Calculated properties

- clean r-TiO₂(110), reaction NH3 → NH2* + H* (dissociative adsorption), cell cross-section 1.15 nm² parallel to the surface: transition-state theory on r²SCAN+rVV10 (remark: this method missed its lab check on barriers; sensitive to the slab's thickness) log10 k (s⁻¹) for barrier crossing from the adsorbed state, 100 °C 3.4, log10 k (s⁻¹) for barrier crossing from the adsorbed state, 200 °C 5.2, log10 k (s⁻¹) for barrier crossing from the adsorbed state, 300 °C 6.4, log10 k (s⁻¹) for barrier crossing from the adsorbed state, 400 °C 7.3
- In-Ga-O in the amorphous phase (In:Ga at. ratio 1:1), O atom (bonded to 2 Ga; 3.19 Å from the defect) at interstitial H (charge -1; as a hydroxyl; nearest metals Ga at 2.6 Å, In at 2.6 Å, In at 2.6 Å, Ga at 3.1 Å and In at 3.2 Å): HSE06 on r²SCAN geometries (remark: such values missed their lab check; a learned potential made the glass; it may ionize in a larger cell; metals trap two of the electrons, and in HSE06 such forms are almost never as stable as charge +1; includes a lasting rearrangement of the glass) NQCC C_Q for ¹⁷O -4.97 MHz
- bare α-Al₂O₃ (0001) substrate, C atom (bonded to O and Co, and to O of the surface) of intact adsorbed dicobalt hexacarbonyl tert-butylacetylene, surface concentration Γ = 0.73 nm⁻²: PBEsol ΔSCF on r²SCAN+rVV10 geometries (remark: not checked against measurements; a bond of the surface opens; less sure, as electrons probably drifted into a level that the hole pulls down) core-level C 1s binding-energy shift (relative to C bonded to O and Co in gaseous CCTBA, a mean over 6 such atoms) -0.02 eV
- Sc,V-codoped polar orthorhombic HfO₂ (Pca2₁) with 3.12% Sc and 3.12% V on the cation sites, zero stress, one Hf₃₀ScVO₆₄ special quasirandom structure (SQS): r²SCAN+rVV10 average clamped static dielectric constant 23.7, clamped static relative permittivity along a (long axis) 21.7, ε22^S (static) 24.9, static dielectric constant parallel to the polarization axis c at constant strain 24.4
- InP(100)-(2×2), ending in P dimers with one H each, band of the bend of PH bonded to two In and P (the higher in wavenumber of 2 such; 4 modes per cell), cell covering 1.4 square nanometres: DFT-PBEsol (remark: not checked against measurements) integrated IR absorption intensity per cell, polarised along the surface normal 0.8 km/mol
- monoclinic HfO₂ (P2₁/c), W incorporated on the Hf sublattice neighboring Zr incorporated on the Hf sublattice, charge +1, spin 1/2, about C1 symmetry, nucleus: Hf with 7 O at 2.04 to 2.23 Å, 3.42 Å from the atom with the most spin: PBEsol on HSE06 geometries Voronoi spin population of the atom 0.009 electrons
- amorphous Ga2O3, O atom (bonded to 3 Ga at 1.82 to 1.89 Å), defect-free, quenched sample 8: r²SCAN with semicore states (remark: such values missed their lab check; a learned potential made the glass) NQCC C_Q for ¹⁷O 4.87 MHz
- GaAs, Sc–vacancy pair moving on the Ga sublattice, path: the lowest for long-range travel, charge -3: DFT-r2SCAN migration barrier 2.03 eV
- gaseous Fe(acac)3, name: tris(acetylacetonato)iron: binary-encounter-Bethe (BEB) theory on Hartree-Fock orbitals with an ωB97M-V threshold (remark: not checked against measurements; its ionization threshold is unsure) total EI cross section (70 eV) 44.3 Å², total EI cross section (100 eV) 44.3 Å², total EI cross section (200 eV) 36.5 Å², total EI cross section (500 eV) 22.2 Å², total EI cross section (1000 eV) 13.6 Å²
- an interstitial N2 molecule in amorphous In-Ga-Zn oxide (In:Ga:Zn = 1:1:4), at a site beside a void where it rests at charge 0 as an N2 molecule, with N bonded to no metal, and N bonded to Zn at 2.46 Å, Fermi level at the conduction band minimum, against N2 gas: DFT-r2SCAN (remark: a learned potential made the glass; not checked against measurements; without dispersion; one site in one model; includes a lasting rearrangement of the glass) defect formation energy E^f[X^q] for q = 0 1.05 eV
- SiH₃N(CH₃)₂* dissociating into SiH₂N(CH₃)₂* and H* on Ru/Si-terminated RuSi (CsCl type) (110) precovered with 4.1 N(CH₃)₂ per square nanometre, 0.97 nm² of surface per periodic cell: RPBE//rev-vdW-DF2 (remark: the surface itself rearranges; the layer rearranges into a higher form than its reference, and a lower one may exist; a pose with a barely broken bond is lower; an adsorbed state may be short-lived; an earlier saddle may be higher; the reactant is unbound in this method, so this means little; the top lies below the separated reactants or products) barrier height from the adsorbed reactant to the transition state -0.07 eV
- tetragonal polymorph of Hf₀.₅Zr₀.₅O₂ (P42/nmc) with 6.25% of its cation sites taken by Ca and 12.5% by Ta, zero stress, one Hf₁₃Zr₁₃Ta₄Ca₂O₆₄ special quasirandom structure (SQS): DFT-HSE06 (remark: the same calculation in r2SCAN+rVV10 missed its lab check; the tetragonal cell is distorted, and is tetragonal only on average; linear only in small fields) average clamped static dielectric constant 33.7, smallest eigenvalue of the static εr tensor at zero strain change 18.3, median principal value of the static relative permittivity tensor, constant strain 34.5, maximum principal static dielectric constant, strain-clamped 48.3
- In-Zn-O in the amorphous phase (In:Zn at. ratio 1:3), Zn atom (bonded to 3 O and 1 H; to 3 O without the defect; 1.72 Å from the defect) at interstitial H (charge -1; as H on metal; nearest metals Zn at 1.6 Å, Zn at 1.7 Å, In at 3.0 Å, Zn at 3.0 Å and In at 3.1 Å): DFT-r2SCAN (remark: such values missed their lab check; a learned potential made the glass; the structure isn't a minimum in HSE06; usually not the lowest form at this charge) nuclear quadrupole coupling constant C_Q of ⁶⁷Zn 40.6 MHz, electric-field-gradient (EFG) asymmetry η 0.24
- ZrHfO₄ (Pc), Cr incorporated on the Hf sublattice, polar orthorhombic phase, Hf and Zr in alternate (001) planes, charge +1, spin 1/2, about C1 symmetry, nucleus: O with 1 Cr at 1.86 Å and 2 Zr at 2.10 to 2.21 Å, 1.86 Å from the atom with the most spin: DFT-HSE06 (remark: may be spin-contaminated) ¹⁷O isotropic hyperfine coupling constant 0.61 MHz, anisotropic part b of the ¹⁷O hyperfine interaction (A∥ = a_iso + 2b) -9.39 MHz, ¹⁷O quadrupole coupling constant -5.00 MHz, EFG asymmetry (Vxx − Vyy)/Vzz 0.57, Voronoi spin population of the atom 0.023 electrons, p-projected spin magnetization within the atom's PAW sphere 0.011 electrons
- hydroxylated α-cristobalite SiO₂(101) (single silanols, 4.9 OH/nm²), reaction O-WF5* + MeOH → O-WF4(OMe)* + HF (co-reactant's ligand exchange; following O-H* + WF6 → O-WF5* + HF; the grafted W is bonded to one O of the surface), calculated in a cell of 1.63 square nanometers: RPBE//r²SCAN+rVV10 (remark: not checked against measurements) initial-state adsorption energy ΔE_ads (negative if energetically favourable) -0.42 eV, overall reaction energy ΔE (isolated reactants → isolated products) 0.02 eV, energy of the adsorbed products relative to the separated reactants, prior to desorption -0.09 eV, energy change on desorption of the product molecule (adsorbed → gas) 0.11 eV
- amorphous Al3O3N, one triplet O2 molecule, at one cell's bottleneck, centred 1.4 Å from the nearest atom of the undisturbed glass, closest contact O to Al 2.03 Å: rev-vdW-DF2 on r²SCAN+rVV10 geometries (remark: not checked against measurements; a learned potential made the glass; bonds of the glass change; the search can miss sites where the gas takes an electron or reacts; for the intact gas, which may also react with the glass; the gas reacts beyond the saddle; the gas is partly an ion, which semilocal DFT favours; some of the gas's spin passes to the glass) gas permeation barrier, taken as the maximum insertion energy along the easiest path through the glass with respect to the free gas 4.09 eV
- In-Zn-O in the amorphous phase (In:Zn at. ratio 2:1), O atom (bonded to 3 In and 1 Zn; to 3 In without the defect; 2.37 Å from the defect) at an O vacancy holding one H (charge +1; as H on metal; the missing O was bonded to 2 In and 1 Zn; nearest metals Zn at 1.8 Å, In at 2.1 Å, In at 2.6 Å, In at 3.7 Å and Zn at 3.8 Å): DFT-r2SCAN (remark: not checked against measurements; a learned potential made the glass; includes a lasting rearrangement of the glass; without the cell's charged background, about 0.2 eV higher per unit of positive charge; with the core hole its sign may differ) initial-state ΔBE(O 1s) vs. the O mean in the defect-free film 0.04 eV, O 1s binding energy shift in the initial-state approximation, relative to the same atom without the defect 0.44 eV
- isolated slab with 6 metal-atom layers built from bulk P42/nmc ZrO₂ in the (101) orientation, hkl with respect to a = 3.6 Å, b = 3.6 Å, c = 5.2 Å, both faces with 2 adsorbed H₂O, 2 Gd on Zr sites and 1 O vacancy per 45 Å² supercell, dopants at the film centre: PBEsol on r²SCAN+rVV10 geometries (remark: not checked against measurements) dopant solution energy (bixbyite Gd₂O₃ consumed, monoclinic ZrO₂ formed) -0.173 eV per Gd
- gaseous Co(CO)(NO)(py), name: carbonyl(nitrosyl)(pyridine)cobalt: ωB97M-V without VV10//ωB97X-D3(BJ) (remark: spin-contaminated) μ 8.76 D
- step C₂H₅* → CH₃* + CH₂* on the (131) surface of C54-TiSi₂ (a < b < c) with Si/Ti termination: r²SCAN+rVV10//rev-vdW-DF2 (remark: the same calculation in rev-vdW-DF2 missed its lab check) barrier height from the adsorbed reactant to the transition state 1.14 eV
- the reaction Si2H6* → 2 SiH3* on Si-terminated tetragonal MoSi2(112) precovered with 4.0 N(CH3)2 per nm², 1.24 nm² cell: optB88-vdW//rev-vdW-DF2 (remark: not checked against measurements; an adsorbed state may be short-lived) reaction energy with each species adsorbed separately -0.38 eV
- amorphous-phase Zn₂SiO₄, reaction Zn-O + HCl → Zn-Cl + H-O of one molecule with one Zn-O bond, one representative scissile bond (2 Å), attacked Zn centre bound to 5 O, leaving-group O bound to 4 Zn at 87°, 119° and 126° to the scissile bond: PBE0-D3(BJ) on r²SCAN+rVV10 geometries (remark: the same calculation in r2SCAN+rVV10 missed its lab check on reaction energies; a learned potential made the glass; other bonds change too; the search is unsure in glasses with a metal; the molecule falls apart with no barrier; includes a lasting rearrangement of the glass) product-state energy with the free molecule plus empty glass as the zero of energy (negative = more stable) 0.27 eV
- perovskite polymorph of KTaO₃, (111)-oriented film, +2% biaxial strain, Cm, apc ≤ bpc ≤ cpc, single-domain, 0 K, clamped: DFT (LDA) (remark: the same calculation in r2SCAN+rVV10 missed its lab check; functionals disagree on how polar it is; the cell is polar, so this may be a frozen ferroelectric's response; the soft mode is very sensitive to the pseudopotentials) large-signal out-of-plane permittivity over ±1 MV/cm 188, induced OOP polarization at 1 MV/cm (dielectrically stiffer sense) 16.55 μC/cm2, out-of-plane energy storage density at 1 MV/cm (stiffer polarity) 6.10 J/cm³
- rupture of the silicon–oxygen bond of the low-k organosilicate model compound Si(CH₃)(OH)₂-OSiH₃ by HF in an aqueous medium, no additional explicit H2O molecules, 1 mol/L etchant, associative route: ωB97M-V/SMD//B3LYP-D4 (remark: this method missed its lab check) effective activation Gibbs energy at 25 °C (maximum rise above the lowest preceding minimum, reactants included) 96.6 kJ/mol, log10 k (Eyring, per bond, k in s⁻¹, 25 °C, 1 M etchant) -4.1, Eyring log(k2/M⁻¹ s⁻¹) per bond at 25 °C and infinite dilution -4.1
- amorphous In-Ga-Zn oxide (In:Ga:Zn = 4:1:1), O atom (neighbours Ga at 1.89 Å (which has 4 O), Ga at 1.89 Å (4 O), In at 2.27 Å (5 O), In at 2.28 Å (6 O); 2.49 Å from the defect) at an O vacancy (charge +2; the missing O was bonded to 3 In and 1 Ga; nearest metals Ga at 2.3 Å, In at 2.6 Å, In at 2.6 Å, In at 2.6 Å and Zn at 2.7 Å): LAK ΔSCF on r²SCAN geometries (remark: not checked against measurements; a learned potential made the glass; without the cell's charged background, about 0.2 eV higher per unit of positive charge) ΔBE(O 1s) relative to the O mean in the defect-free film 1.09 eV
- polar orthorhombic (Pca21) Hf₀.₅Zr₀.₅O₂ with Sn on 6.25% of the cation sites, (111) film, in-plane biaxial strain 0%, a single quasi-random Hf₁₅Zr₁₅Sn₂O₆₄ configuration, best (lowest) unconstrained path found for reversing P in 32 f.u.: DFT-PBEsol (remark: not checked against measurements) polarization switching barrier 52.9 meV per formula unit
- N vacancy with added OH near the interface of Si3N4 on the polar faces of GaN, 1.4 Å from the Si₃N₄/Ga-face GaN(0001) interface (interface 1), on the GaN side: DFT-HSE06 (remark: one site in one model; the passivant doesn't stay bonded at the defect) total spin magnetic moment (q = +1) 1 Bohr magnetons, highest Hirshfeld atomic spin density, on Ga, q = +1 0.30 Bohr magnetons
- third transition state for Ge–O bond cleavage in Ge(OGeH₃)₂(OH)-OGeH₃ (GeO₂ cluster model) by HF in water, 3 further explicit waters, etchant at 1 mol/L, associative path; at this point: Ge-O breaks: B3LYP-D4/C-PCM Ge-O bond distance (bond to the leaving group) 2.755 angstrom, magnitude of the imaginary vibrational frequency 60 cm^-1
- amorphous solid Ta₄₅C₃₀N₂₅, quenched from the liquid, stationary atoms: LDA + Kubo-Greenwood on PBEsol geometries (remark: the same calculation in r2SCAN missed its lab check on glasses; the true value may be far higher, owing to localization; some light atoms bonded to each other; a learned potential made the glass) ρ_res 286 μΩ·cm
- amorphous In-Ga-Zn oxide (In:Ga:Zn = 2:3:1), O atom (bonded to 2 In, 1 Ga and 1 Zn; 2.82 Å from the defect) at an O vacancy holding one H (charge +1; as H on metal; the missing O was bonded to 2 In and 2 Ga; nearest metals In at 2.1 Å, Ga at 2.2 Å, Ga at 2.4 Å, In at 2.5 Å and Zn at 2.9 Å): DFT-r2SCAN (remark: such values missed their lab check; a learned potential made the glass) NQCC C_Q for ¹⁷O 2.84 MHz, electric-field-gradient (EFG) asymmetry η 0.38
- (Mg, Ti) co-doped layered hexagonal AlN with 8.33% Mg and 8.33% Ti on the cation sites, layers held flat, on a wurtzite-phase (0001) template at +1% epitaxial strain, single quasirandom Al₄₀Mg₄Ti₄N₄₈ supercell: r²SCAN+rVV10 effective coordination number around Al 3.8, mean bond distance of Al to its bonded neighbours 1.861 angstrom, effective coordination number around Mg 4.2, mean bond distance of Mg to its bonded neighbours 1.990 angstrom, effective coordination number around Ti 4.2, mean bond distance of Ti to its bonded neighbours 1.917 angstrom
- N dangling bond (backed by two Si) with added CH3 near the interface of nitrided SiO2 on Si(001), 2.0 Å deep in a-SiO₂, measured from interface 2: DFT-r2SCAN (remark: one site in one model; the site was built around H, so may be tight; a lower structure may be missing; not checked against measurements) ΔEb (positive if bound) relative to a free CH₃ radical for EF = E_VBM(Si) 2.04 eV, binding energy (positive if bound) relative to a free CH₃ radical, Fermi level at mid-gap of Si 1.66 eV, binding energy relative to an isolated CH₃ radical (positive if bound), EF at the Si conduction-band minimum 1.28 eV